Calculated properties

At the HSE06 level, Gd2C [R-3m] shows a volume per atom of 24.0 Å3/atom.

According to HSE06, Al2 Mo1 [P6422] has a volume per atom of 15.1 Å3/atom.

At the rVV10 level, C6H4ClNO [P21] (pressurized to 1.5 GPa) shows a volume per atom of 10.1 Å3/atom.

According to MS-B86bl, MoCo7 [P-6m2] (remark: doubtful) has a volume per atom of 10.9 Å3/atom.